First-principles data

When the recoil ejection of SiCl from the surface of Si0.5Ge0.5(100)-(2×1) with one H on each dimer atom, then H replaced by Cl at 4.9 per nm² (COM kick to SiCl along the outward normal, 3 Si-Ge bonds to slab, group's Si at depth 2.03 Å from topmost atom, A_cell = 1.22 nm², T = 0 K) is calculated with r²SCAN molecular dynamics (remark: not checked against measurements), the estimated outward kinetic energy of the ejected SiCl after a recoil of 7.965 eV is 0.38 eV and the estimated outward kinetic energy of the ejected SiCl after a recoil of 8.403 eV is 0.86 eV.